Simulation summary

## CsVMo2O8 (space group P-3m1), (10-10) surface, 14.7 Å film
HISS results
total magnetic moment per atom: 0.17 Bohr magnetons per atom

## GaEu(001) surface (space group No. 12), 10.5 Å film
HISS results
total magnetic moment per atom: 3.58 Bohr magnetons per atom

## AlNiPt2Co2, slab cut parallel to the (010) plane, about 7 Å thick (on the ordered crystal's own axes), with Cu for the outermost Al
LDA results
total magnetic moment per atom: 0.72 Bohr magnetons per atom

## NiPdPt3Fe5(110) surface (space group No. 99), 5.6 Å film
PBEsol results
total magnetic moment per atom: 1.72 Bohr magnetons per atom

## wolframite-type FeMoO4 (space group P2/c)
LDA results
total magnetic moment per atom: 0.67 Bohr magnetons per atom

## CoFeTaTi(110) surface (space group No. 216), 6.3 Å film
r²SCAN+rVV10 results
remark: doubtful
total magnetic moment per atom: 0.25 Bohr magnetons per atom

## AgAuMn (space group No. 107)
HSE06 results
total magnetic moment per atom: 1.45 Bohr magnetons per atom

## cobalt (space group No. 166)
PBEsol results
total magnetic moment per atom: 1.66 Bohr magnetons per atom
measured: Co (hexagonal): saturation moment per atom = 1.715 μB (saturation moment at 0 K)

## Al2Ni2PtCo (space group No. 99)
HSE06 results
total magnetic moment per atom: 0.35 Bohr magnetons per atom

## Fe2Al (space group I4/mmm), (100) surface, 7.2 Å film
rMS-RPBEl results
total magnetic moment per atom: 1.67 Bohr magnetons per atom

## VMgO3(110) surface (space group No. 63), 4.7 Å film
HSE06 results
total magnetic moment per atom: 0.20 Bohr magnetons per atom

## Co2Fe2Ge(0001) surface (space group No. 166), 8.2 Å film
HSE06 results
total magnetic moment per atom: 1.95 Bohr magnetons per atom

## PtCo(001) surface (space group No. 129), 14.4 Å film
HSE06 results
remark: doubtful: the cells may be in different spin or electronic states, so their differences needn't come from the stated change
total magnetic moment per atom: 1.19 Bohr magnetons per atom

## FeCuSr2O3S(100) surface (space group No. 129), 3.8 Å film
HSE03 results
remark: doubtful: a reported test of magnetic order or of stability may not show what is said of it
total magnetic moment per atom: 0.62 Bohr magnetons per atom

## Ti6WO12 (space group R-3), (10-11) surface, 11.3 Å film
r²SCAN+D3(BJ) results
total magnetic moment per atom: 0.11 Bohr magnetons per atom

## NiIrMo2Ge2(001) surface (space group No. 115), 18.9 Å film
r²SCAN results
total magnetic moment per atom: 0.28 Bohr magnetons per atom

## NiCoLaAs2, slab cut parallel to the (100) plane, about 8 Å thick
BLYP+U+SOC results
total magnetic moment per atom: 0.10 Bohr magnetons per atom

## MoSrF6(110) surface (space group No. 87), 13.0 Å film
AM05 results
total magnetic moment per atom: 0.25 Bohr magnetons per atom

## Mg2Co3Ga, (10-10) film, about 8 Å thick (on the ordered crystal's own axes)
HSE06 results
total magnetic moment per atom: 0.98 Bohr magnetons per atom

## Ra2LaOsO6 (space group Fm-3m)
PBEsol+SOC results
remark: not the ground state
total magnetic moment per atom: 0.25 Bohr magnetons per atom

## PdMnS2 (space group No. 166)
HISS results
total magnetic moment per atom: 0.88 Bohr magnetons per atom

## cesium hexabromouranate(IV) (space group No. 225)
rMS-RPBEl results
total magnetic moment per atom: 0.22 Bohr magnetons per atom

## Ni2CoFe2(10-11) surface (space group No. 166), 8.5 Å film
r²SCAN results
total magnetic moment per atom: 1.82 Bohr magnetons per atom

## Ir4Co, (0001) film, about 11 Å thick ({111} on the underlying cubic axes), with Ru for the outermost Ir
LDA+SOC results
total magnetic moment per atom: 0.25 Bohr magnetons per atom